First-principles data

Compound & Case & Method & Remark & ¹⁷⁷Hf principal hyperfine coupling constant (smallest in magnitude) [MHz] & ¹⁷⁷Hf A-tensor eigenvalue of intermediate magnitude [MHz] & Hafnium-177 hyperfine interaction tensor eigenvalue farthest from zero [MHz] \\
\hline
m-hafnia & nearest-neighbor Al$_{\mathrm{Hf}}$–S$_{\mathrm{O}}$ pair, charge 0, spin 1/2, on the O site with 3 Hf at a mean 2.08 Å, about C1 symmetry, nucleus: Hf with 7 O at 2.08 to 2.24 Å and 1 S at 3.02 Å, 3.02 Å from the atom with the most spin & HSE06 & this charge is never the stable one; the isotropic part lacks core polarization & -11.2 & -12.2 & -12.5 \\